CH3OH(ads) → CH3O(ads) + H(ads) on chd-precovered (1.2 nm⁻²) Ru(10-15), 1.69 nm² cell, chd: 1,3-cyclohexadiene by RPBE//rev-vdW-DF2 (remark: the clean surface's cell may differ in width) -> transition-state destabilization relative to the clean surface, both energies referenced to the gas (positive = less stable) 0.22 eV
surface reaction HCOOH(ads) → CHOH(ads) + O(ads) on Cp-covered Ir(211) (1.6 Cp nm⁻²), 1.82 nm² cell by r2SCAN+rVV10//rev-vdW-DF2 (remark: the same calculation in rev-vdW-DF2 missed its lab check on clean surfaces' barriers; the clean surface's cell may differ in width) -> transition-state destabilization relative to the clean surface, both energies referenced to the gas (positive = less stable) 0.08 eV
HCl* → Cl* + H* step on Si-terminated NbSi2(10-12) carrying a preadsorbed chlorine density of 9.1 per nm², 1.53 nm² cell by optB88-vdW//rev-vdW-DF2 (remark: the same calculation in rev-vdW-DF2 missed its lab check on clean surfaces' barriers; the layer has a lower arrangement that the search missed; the surface itself rearranges; counts from the reactant's rearranged layer; the search may have missed a lower arrangement of the layer; may include a further rebuilding of the surface; the clean surface was searched harder than the layer; the clean surface's value is doubtful) -> transition-state destabilization relative to the clean surface, both energies referenced to the gas (positive = less stable) 0.92 eV
reaction Ti(CH3)Cl3* + Al* → Ti(CH3)Cl2* + AlCl* on Al-terminated γ-TiAl(110) precovered with 17.5 Al per nm², 1.37 nm² cell by rev-vdW-DF2 (remark: this method missed its lab check on clean surfaces' barriers; only an estimate, as no saddle converged; it binds differently on the clean surface; the top lies below the separated reactants or products) -> transition-state destabilization relative to the clean surface, both energies referenced to the gas (positive = less stable) 1.49 eV
reaction SiH4* + Br* → SiH3* + HBr* on Si-terminated tetragonal WSi2(112) precovered with 6.4 Br per nm², 1.24 nm² cell by RPBE//rev-vdW-DF2 (remark: the layer has a lower arrangement that the search missed; the barrier may be too high, as the path starts above the reactants' lowest state; the surface itself rearranges; the layer rearranges into a higher form than its reference, and a lower one may exist) -> transition-state destabilization relative to the clean surface, both energies referenced to the gas (positive = less stable) 2.50 eV
reaction Si3H8* → SiH3SiH2* + SiH3* on Si-terminated IrSi(011) (axes b < a < c) precovered with 7.6 Si per nm², 1.57 nm² cell by rev-vdW-DF2 (remark: this method missed its lab check on clean surfaces' barriers; it binds differently on the clean surface; the clean surface's value is doubtful) -> transition-state destabilization relative to the clean surface, both energies referenced to the gas (positive = less stable) 0.66 eV
Pt(CH3)2(CO)2* scission to Pt(CH2)(CH3)(CO)2* + H* on Si-terminated PtSi (011) (axis convention b < a < c) precovered by 5.7 I nm⁻², 1.58 nm² cell by rev-vdW-DF2 (remark: this method missed its lab check on clean surfaces' barriers; the surface itself rearranges; it binds differently on the clean surface) -> transition-state destabilization relative to the clean surface, both energies referenced to the gas (positive = less stable) 2.76 eV
the reaction Rh(acac)(cod)* → Rh(acac)* + cod* on Rh(211) precovered with 7.9 O per nm², 1.78 nm² cell, acac: acetylacetonate, cod: 1,5-cyclooctadiene by RPBE//rev-vdW-DF2 (remark: the surface itself rearranges; the clean surface was searched harder than the layer; DFT didn't follow the whole path; it binds differently on the clean surface) -> transition-state destabilization relative to the clean surface, both energies referenced to the gas (positive = less stable) 1.69 eV
reaction Ru(acac)2(CO)2* → Ru(CH3C(O)CC(CH3)O)(acac)(CO)2* + H* on Al-terminated RuAl(100) precovered with 2.5 CH3 per nm², 1.61 nm² cell, acac: acetylacetonate by rev-vdW-DF2 (remark: this method missed its lab check on clean surfaces' barriers; the barrier may be far too high, as the path may not begin at the reactant's lowest pose; the clean surface was searched harder than the layer) -> transition-state destabilization relative to the clean surface, both energies referenced to the gas (positive = less stable) 0.26 eV
RuCl4* dissociating into RuCl3* and Cl* on Ru/Si-terminated RuSi (CsCl type) (110) precovered with 4.1 N(CH3)2 per square nanometre, 0.97 nm² cell by RPBE//rev-vdW-DF2 (remark: the saddle has no imaginary mode on a rigid slab; the surface itself rearranges; the layer rearranges into a higher form than its reference, and a lower one may exist) -> transition-state destabilization relative to the clean surface, both energies referenced to the gas (positive = less stable) 3.58 eV
reaction Co(EtCp)2* → Co(EtCp)* + (EtCp)* on Si-terminated CoSi2(111) precovered with 8.1 H per nm², 1.49 nm² cell by RPBE//rev-vdW-DF2 (remark: the layer has a lower arrangement that the search missed; the saddle is mainly another motion than the bond's breaking; it binds differently on the clean surface; the clean surface's value is doubtful) -> transition-state destabilization relative to the clean surface, both energies referenced to the gas (positive = less stable) -0.02 eV
splitting of surface-bound SiH2I2 into adsorbed SiH2I and one iodine adatom on the silicon-terminated (111) face of C54-structure TiSi2 precovered with 8.8 extra silicon atoms per square nanometer, 1.36 nm² cell by RPBE//rev-vdW-DF2 (remark: the clean surface was searched harder than the layer; the clean surface's value is doubtful) -> transition-state destabilization relative to the clean surface, both energies referenced to the gas (positive = less stable) 0.25 eV